Crystal	Symmetry	Case	Functional	Remark	Result
CuLa2S4	P21/c, no. 14	n-type conduction	r2SCAN+SOC	-	thermopower at 300 K for a doping level of 1e+18 cm⁻³ -680 uV/K; thermopower at 300 K for a doping level of 1e+19 cm⁻³ -482 uV/K; thermopower at 300 K for a doping level of 1e+20 cm⁻³ -287 uV/K; thermopower at 300 K for a doping level of 1e+21 cm⁻³ -104 uV/K
In3AsSe3	Pmn21, no. 31	n-type conduction	r2SCAN+SOC	The undoped crystal's own electrons and holes change the coefficient by 10 μV/K or more up to 10¹⁸ per cm³ at 900 K, and the second set's often at heavier doping and lower temperature too. Those values hang on the gap, and on giving electrons and holes the same relaxation time. r2SCAN usually makes a gap too narrow. HSE06 gives these bands a gap of 1.01 eV	thermopower at 300 K for a doping level of 1e+18 cm⁻³ -218 uV/K; thermopower at 300 K for a doping level of 1e+19 cm⁻³ -75 uV/K; thermopower at 300 K for a doping level of 1e+20 cm⁻³ -22 uV/K
LaTeF	P63/mmc, no. 194	n-type conduction	HSE06+SOC	-	thermopower at 300 K for a doping level of 1e+18 cm⁻³ -332 uV/K; thermopower at 300 K for a doping level of 1e+19 cm⁻³ -152 uV/K; thermopower at 300 K for a doping level of 1e+20 cm⁻³ -42 uV/K
barite-type BeBaF4	-	mobile holes (h⁺)	HSE06+SOC	The holes are so heavy that they may hop rather than move in bands, which the calculation assumes	thermopower at 300 K for a doping level of 1e+18 cm⁻³ 841 uV/K; thermopower at 300 K for a doping level of 1e+19 cm⁻³ 643 uV/K; thermopower at 300 K for a doping level of 1e+20 cm⁻³ 445 uV/K; thermopower at 300 K for a doping level of 1e+21 cm⁻³ 250 uV/K
LuVO4	Cmcm	electrons	r2SCAN+SOC	-	thermopower at 300 K for a doping level of 1e+18 cm⁻³ -540 uV/K; thermopower at 300 K for a doping level of 1e+19 cm⁻³ -344 uV/K; thermopower at 300 K for a doping level of 1e+20 cm⁻³ -161 uV/K; thermopower at 300 K for a doping level of 1e+21 cm⁻³ -46 uV/K
beta-CaB4O7	-	mobile holes (h⁺)	HSE06+SOC	-	thermopower at 300 K for a doping level of 1e+18 cm⁻³ 723 uV/K; thermopower at 300 K for a doping level of 1e+19 cm⁻³ 525 uV/K; thermopower at 300 K for a doping level of 1e+20 cm⁻³ 327 uV/K; thermopower at 300 K for a doping level of 1e+21 cm⁻³ 138 uV/K
β-cristobalite SiO2	Fd-3m, no. 227	mobile holes (h⁺)	r2SCAN+SOC	-	thermopower at 300 K for a doping level of 1e+18 cm⁻³ 761 uV/K; thermopower at 300 K for a doping level of 1e+19 cm⁻³ 562 uV/K; thermopower at 300 K for a doping level of 1e+20 cm⁻³ 364 uV/K; thermopower at 300 K for a doping level of 1e+21 cm⁻³ 166 uV/K
ordered In0.25Al0.75P	P-43m, no. 215	n-type conduction	r2SCAN+SOC	-	thermopower at 300 K for a doping level of 1e+18 cm⁻³ -510 uV/K; thermopower at 300 K for a doping level of 1e+19 cm⁻³ -313 uV/K; thermopower at 300 K for a doping level of 1e+20 cm⁻³ -134 uV/K; thermopower at 300 K for a doping level of 1e+21 cm⁻³ -39 uV/K
AuNa2	I4/mcm, no. 140	mobile holes (h⁺)	r2SCAN+SOC	The undoped crystal's own electrons and holes change the coefficient by 10 μV/K or more up to 10²¹ per cm³ at 300 K, up to 10²¹ at 600 K and up to 10²¹ at 900 K, and the second set's often at heavier doping and lower temperature too. Those values, of which some even have their sign reversed, hang on the overlap, and on giving electrons and holes the same relaxation time. r2SCAN can close a real gap	thermopower at 300 K for a doping level of 1e+18 cm⁻³ -2 uV/K; thermopower at 300 K for a doping level of 1e+19 cm⁻³ -2 uV/K; thermopower at 300 K for a doping level of 1e+20 cm⁻³ -2 uV/K; thermopower at 300 K for a doping level of 1e+21 cm⁻³ -3 uV/K
dolomite (CaMgC2O6)	-	n-type conduction	HSE06+SOC	-	thermopower at 300 K for a doping level of 1e+18 cm⁻³ -588 uV/K; thermopower at 300 K for a doping level of 1e+19 cm⁻³ -390 uV/K; thermopower at 300 K for a doping level of 1e+20 cm⁻³ -198 uV/K; thermopower at 300 K for a doping level of 1e+21 cm⁻³ -66 uV/K
CuBaAs	P63/mmc, no. 194	mobile holes (h⁺)	HSE06+SOC	-	thermopower at 300 K for a doping level of 1e+18 cm⁻³ 151 uV/K; thermopower at 300 K for a doping level of 1e+19 cm⁻³ 127 uV/K; thermopower at 300 K for a doping level of 1e+20 cm⁻³ 67 uV/K
AlMg2SbO6	R3, no. 146	n-type conduction	HSE06+SOC	-	thermopower at 300 K for a doping level of 1e+18 cm⁻³ -379 uV/K; thermopower at 300 K for a doping level of 1e+19 cm⁻³ -191 uV/K; thermopower at 300 K for a doping level of 1e+20 cm⁻³ -58 uV/K